Computed values

| crystal | case | theory | remark | core-level F 1s binding energy (from the vacuum level of the adsorbate-free surface, calibrated to one measured line) [eV] |
|---|---|---|---|---|
| amorphous HfO2 with 6.7 OH per nm² | F atom (bonded to C, and to Hf of the surface) of intact adsorbed CH3F, coverage 0.84 per nm² | r2SCAN ΔSCF on r2SCAN+rVV10 geometries | its lab check passed, but had no case like this; one small patch, and a learned potential made the glass | 692.27 |